Calculated properties

AlFe14Ti in Cmmm | r2SCAN | volume 12 Å³ per atom
CdCu2La2 in Cmmm | r2SCAN | volume 24 Å³ per atom
Ge2Se3 in P2_1/c | optB86b-vdW | volume 26 Å³ per atom
Sn5Se6 in C2/m | optB86b-vdW | volume 28 Å³ per atom